Simulation summary

compound	system	theory	minimum tellurium–fluorine Wiberg bond index	largest Te–F Wiberg bond order	Te–OH Wiberg bond index
[TeF5(OH)]2- (solvent: water)	distorted octahedral, singlet	ωB97M-V/SMD//B3LYP-D4 with no outer waters	0.23	0.48	0.67